DFT results

- BaGdSi4N7 in P6_3mc, #186: r2SCAN average QTAIM atomic volume of Ba 22.2 Å³, average QTAIM atomic volume of Gd 14.0 Å³, average QTAIM atomic volume of Si 3.5 Å³, average QTAIM atomic volume of N 15.6 Å³
- RbCaH3 in Pm-3m: r2SCAN average QTAIM atomic volume of Rb 28.7 Å³, average QTAIM atomic volume of Ca 14.4 Å³, average QTAIM atomic volume of H 16.3 Å³
- Cr2Rh9Pt in P-1: r2SCAN average QTAIM atomic volume of Cr 9.8 Å³, average QTAIM atomic volume of Rh 14.4 Å³, average QTAIM atomic volume of Pt 16.4 Å³
- Ag2S3 in Fdd2, #43: r²SCAN+rVV10 average QTAIM atomic volume of Ag 21.1 Å³, average QTAIM atomic volume of S 23.1 Å³
- FeNi3Pt4 in I4/mmm, #139: r2SCAN average QTAIM atomic volume of Fe 9.3 Å³, average QTAIM atomic volume of Ni 10.1 Å³, average QTAIM atomic volume of Pt 16.7 Å³
- C11H16N4O5 in P2_1, #4: r²SCAN+rVV10 average QTAIM atomic volume of C 7.4 Å³, average QTAIM atomic volume of H 4.8 Å³, average QTAIM atomic volume of O 17.4 Å³, average QTAIM atomic volume of N 14.0 Å³
- LaYPd4 in F-43m: r2SCAN average QTAIM atomic volume of La 21.0 Å³, average QTAIM atomic volume of Y 16.0 Å³, average QTAIM atomic volume of Pd 19.8 Å³
- BaMgSn3 in I4mm, #107: r2SCAN average QTAIM atomic volume of Ba 30.7 Å³, average QTAIM atomic volume of Mg 8.4 Å³, average QTAIM atomic volume of Sn 38.8 Å³
- Ti2FeNiIr2Al2 in P-4m2, #115: r2SCAN average QTAIM atomic volume of Ti 8.8 Å³, average QTAIM atomic volume of Fe 14.1 Å³, average QTAIM atomic volume of Ni 14.2 Å³, average QTAIM atomic volume of Ir 25.2 Å³, average QTAIM atomic volume of Al 5.5 Å³
- LaMnFeGe2 in I-4m2, #119: r2SCAN average QTAIM atomic volume of La 21.8 Å³, average QTAIM atomic volume of Mn 14.0 Å³, average QTAIM atomic volume of Fe 14.9 Å³, average QTAIM atomic volume of Ge 22.0 Å³
- Rb2Mn3Se4 in Ibam, #72: r²SCAN+rVV10 average QTAIM atomic volume of Rb 27.6 Å³, average QTAIM atomic volume of Mn 14.5 Å³, average QTAIM atomic volume of Se 36.2 Å³
- Ga2Ge2O7 in P2_1/c, #14: r2SCAN average QTAIM atomic volume of Ga 8.0 Å³, average QTAIM atomic volume of Ge 7.3 Å³, average QTAIM atomic volume of O 14.4 Å³
- Ca2ScHfP4 in P2/m, #10: r2SCAN average QTAIM atomic volume of Ca 13.3 Å³, average QTAIM atomic volume of Sc 10.7 Å³, average QTAIM atomic volume of Hf 13.5 Å³, average QTAIM atomic volume of P 29.7 Å³
- Au2RhIn in P4/mmm: r2SCAN average QTAIM atomic volume of Au 18.4 Å³, average QTAIM atomic volume of Rh 16.8 Å³, average QTAIM atomic volume of In 14.5 Å³
- Fr2PuO2Br4 in P2_1/c, #14: r²SCAN+U average QTAIM atomic volume of Fr 44.2 Å³, average QTAIM atomic volume of Pu 16.5 Å³, average QTAIM atomic volume of O 18.0 Å³, average QTAIM atomic volume of Br 42.8 Å³
- CsAg2SbSe4 in I222, #23: r²SCAN+rVV10 average QTAIM atomic volume of Cs 35.9 Å³, average QTAIM atomic volume of Ag 24.8 Å³, average QTAIM atomic volume of Sb 21.8 Å³, average QTAIM atomic volume of Se 34.7 Å³
- K3Sr(CO3)(PO4) in P2_1/m, #11: r2SCAN average QTAIM atomic volume of K 19.9 Å³, average QTAIM atomic volume of Sr 17.7 Å³, average QTAIM atomic volume of C 3.7 Å³, average QTAIM atomic volume of P 2.9 Å³, average QTAIM atomic volume of O 17.8 Å³
- CaScHf2N4 in Imma: r2SCAN average QTAIM atomic volume of Ca 10.6 Å³, average QTAIM atomic volume of Sc 9.5 Å³, average QTAIM atomic volume of Hf 10.8 Å³, average QTAIM atomic volume of N 13.9 Å³
- Tl8S3I2 in C2/m, #12: r²SCAN+rVV10 average QTAIM atomic volume of Tl 33.9 Å³, average QTAIM atomic volume of S 27.9 Å³, average QTAIM atomic volume of I 46.8 Å³
- Zr2Cr4Ge3C3 in C2/c, #15: r2SCAN average QTAIM atomic volume of Zr 12.8 Å³, average QTAIM atomic volume of Cr 9.6 Å³, average QTAIM atomic volume of Ge 19.0 Å³, average QTAIM atomic volume of C 11.3 Å³
- Ir4AlB3 in Pmmm, #47: r2SCAN average QTAIM atomic volume of Ir 17.1 Å³, average QTAIM atomic volume of Al 5.0 Å³, average QTAIM atomic volume of B 6.2 Å³
- Fr2BrCl7 in I4/mmm: r²SCAN+rVV10 average QTAIM atomic volume of Fr 45.0 Å³, average QTAIM atomic volume of Br 19.3 Å³, average QTAIM atomic volume of Cl 30.3 Å³
- Sr3Rh7Ga2 in R-3m, #166: r2SCAN average QTAIM atomic volume of Sr 17.0 Å³, average QTAIM atomic volume of Rh 20.1 Å³, average QTAIM atomic volume of Ga 13.2 Å³
- TlInCl4 in I4_1/amd, #141: r²SCAN+rVV10 average QTAIM atomic volume of Tl 30.2 Å³, average QTAIM atomic volume of In 17.6 Å³, average QTAIM atomic volume of Cl 35.4 Å³